Calculated properties

WMoSeTe3 (space group No. 25), Te-site Sb (SbTe) (site 1 of 3), 1 in 12 by rev-vdW-DF2 → substitution energy E_sub 1.2 eV
BaCu4Se3 (space group No. 63), Se-site As (AsSe) (6-fold site), 1 in 12 by DFT (r2SCAN) → substitution energy E_sub 0.7 eV